DFT results

interstitial O near the monoclinic HfO2(001)/amorphous SiO2 interface, 6.3 Å into the monoclinic HfO2 from interface 1, bonded to 3 Hf + 1 O at charge +2, bonded to 3 Hf at charge -2 / HSE06 hybrid DFT (remark: one site in one model; a metastable level; the defect moves or rebonds away from this site; its depth differs with its charge; this method missed its lab check) / transition level above valence band of monoclinic HfO2 (-1/-2): 1.96 eV / transition level below conduction band of monoclinic HfO2 (-1/-2): 3.72 eV / transition level above valence band of amorphous SiO2 (-1/-2): 2.53 eV / transition level below conduction band of amorphous SiO2 (-1/-2): 4.95 eV